Computed values

r²SCAN gives the TmPd2Si2(0 0 1) surface (I4/mmm) (top layer a half-occupied layer of Si, then Tm) a work function Φ of 4.41 eV.
r²SCAN predicts that the (110) A15 IrV$_3$ surface (outermost layer V, subsurface V and Ir) has a work function Φ of 4.11 eV.
r²SCAN gives the (0001) surface of NbS (P-6m2) (ending in Nb over S) a work function Φ of 4.42 eV.
r²SCAN gives the (101) Sc$_3$Si$_5$ surface (Fdd2) (outermost layer 2 Si, subsurface Sc) a work function Φ of 4.10 eV.